First-principles data

RhTa in P4/mmm was studied in PET-OMAD-S (machine-learned potential), where its arithmetic mean of the Voigt and Reuss shear moduli equals 81.04 GPa, its Young's modulus (Voigt–Reuss–Hill average) equals 218.0 GPa, its elastic stiffness coefficient c11 equals 379.7 GPa, its elastic stiffness coefficient c12 equals 117.1 GPa, its elastic stiffness coefficient c13 equals 187.0 GPa and its elastic stiffness coefficient c33 equals 380.7 GPa. Within PBEsol+SOC, Fe5CoTe6 in R-3 is found to have a calculated band-gap energy of 0.00 eV. Within r²SCAN, Nb2CrCu in Fm-3m (remark: doubtful) is found to have a mean carrier speed at the Fermi energy of 3.479 10⁵ m/s. PdV₂BaO₈ in P3̄ was studied in r²SCAN, where its volume per atom equals 14.2 Å³ per atom.